DFT results

formula & symmetry & system & functional & remark & conduction-band effective mass [m_0] & experiment \\
\hline
sulphur trioxide & P2_1/c & shear strain of +4.5% between the [001] and [010] directions & optB88-vdW & - & 1.35 & - \\
SrGeF & R-3m & - & DFT (PBEsol) & - & 0.08 & - \\
FeN3O3Br & P6_3mc & - & rVV10 & doubtful & 5.43 & - \\
nickel orthosilicate spinel & - & at 5 gigapascals & hybrid DFT (HSE06) & - & 1.20 & - \\
CdIn2SiO6 & R3 & - & DFT (r2SCAN) & - & 0.23 & - \\
Na3BrI2 & Cm & P1 order & MVS & - & 0.41 & - \\
Rb2AuRhF6 & Fm-3m & lattice parameters set to Rb2AgRhF6 values & DFT (r2SCAN) & - & 0.70 & - \\
K2TaNbO6 & Cm & -1% uniaxial strain along [001] & DFT (PBEsol) & - & 0.44 & - \\
Y2HfO5 & Cmcm & +1.2% (001) biaxial strain & DFT (PBEsol) & - & 0.52 & - \\
MgRuO4 & I4_1/amd & - & DFT (r2SCAN) & - & 2.47 & - \\
C16H4Cl4N4 & P-1 & - & rVV10 & - & 4.00 & - \\
NaInGa4Se8 & P-42m & - & DFT (PBEsol) & - & 0.15 & - \\
Na2Au2SeS5 & C2 & - & DFT (r2SCAN) & - & 0.53 & - \\
rock-salt ZnO & Fm-3m & - & mBJ & - & 0.30 & ZnO (wurtzite, P63mc): electron mass 0.27 m_e \\
tungstenite (tungsten disulfide) & P6_3/mmc & - & GFN1-xTB (tight binding) & doubtful: it relaxed to a cell whose proportions differ from the given one's by over 8% & 0.86 & - \\
TiPtO4 & C2/m & - & rev-vdW-DF2 & doubtful & 2.33 & - \\
TlInCl6 & C2 & -2.4% (001) biaxial strain & mBEEF & - & 1.11 & - \\
PbCdSnS3 & P3m1 & - & hybrid DFT (HSE06) & doubtful & 0.20 & - \\
C9H8ClNO3 & P-1 & at 1.5 gigapascals & DFT-LDA & - & 2.77 & - \\
C5H5ClIN & P21/m & - & HSE06+D3 & doubtful & 2.83 & - \\
RbB3S5 & P1 & - & r2SCAN-L & - & 1.23 & - \\
PbBi2HfO6 & R3 & - & DFT (r2SCAN) & - & 0.84 & - \\
S2As2O9 & P2_1/c & at 2 gigapascals & rVV10 & - & 1.35 & - \\
lithium hexafluoroplumbate & P321 & - & DFT (r2SCAN) & - & 0.96 & - \\
ScInS2 & P63/mmc & +0.5% biaxial strain in the (10-10) plane & DFT (PBEsol) & doubtful: the gap is so narrow that the bands may be inverted & 0.39 & - \\
YBO3 & R-3c & - & rSCAN & - & 1.13 & - \\
SbAlF6 & R-3 & - & DFT (r2SCAN) & doubtful & 0.97 & - \\
Y6ScInN8 & P2/m & +1.6% uniaxial strain along [100], other dimensions held & DFT (PBEsol) & - & 0.21 & - \\
Na3TaSeTe3 & R3m & - & MVS & - & 1.04 & - \\
Ac2SeTeH2 & P-3m1 & - & DFT (PBEsol) & - & 0.29 & - \\
silane & I-43m & -2.4% (111) biaxial strain & rVV10 & doubtful & 0.79 & - \\
Sr2TeSe2 & I4/mmm & at 1 gigapascals & AM05 & - & 0.30 & - \\